DFT results

optB88-vdW//rev-vdW-DF2 predicts that the reaction C2H6* → 2 CH3* on Ru(0001) (remark: the same calculation in rev-vdW-DF2 missed its lab check) has an activation barrier from the adsorbed reactant of 2.17 eV and an energy of the transition state relative to the gas-phase reactant of 1.86 eV.
optB88-vdW//rev-vdW-DF2 predicts that the reaction Rh(acac)(CO)* → Rh(acac)* + CO* on Rh(211) (acac: acetylacetonate) (remark: the same calculation in rev-vdW-DF2 missed its lab check) has an activation barrier from the adsorbed reactant of 0.38 eV.
r2SCAN+rVV10//rev-vdW-DF2 predicts that the surface reaction BBr2_ads → BBr_ads + Br_ads on single-crystal Mo(321) (remark: the same calculation in rev-vdW-DF2 missed its lab check) has an activation barrier from the adsorbed reactant of 0.03 eV.
r2SCAN+rVV10//rev-vdW-DF2 gives CO* → C* + O* on O-precovered Ir(211) (3.7 O/nm²) (1.09 nm² cell) (remark: the same calculation in rev-vdW-DF2 missed its lab check on clean surfaces' barriers) an activation barrier from the adsorbed reactant of 2.70 eV, a reverse activation barrier from the separately adsorbed products of 0.78 eV, an energy of the transition state relative to the gas-phase reactant of 0.43 eV and an energy of the transition state less that on the clean surface, both relative to the gas of 1.04 eV.